Formula  Space group  Case  Functional  Remark  Result
orthorhombic S₃Sr₂Zn  #62  strontium interstitial (Srᵢ), at the chemical potential limit most favorable to the defect  r2SCAN with HSE06 band edges  further charges may be stable  formation energy at the VBM for charge state +2 -0.08 eV
orthorhombic P₂Sr₂Zn  #36  hydrogen interstitial defect (Hᵢ)  DD-RSH-CAM  -  transition level (+/-) above Ev 0.95 eV; transition level (+/-) below Ec 0.72 eV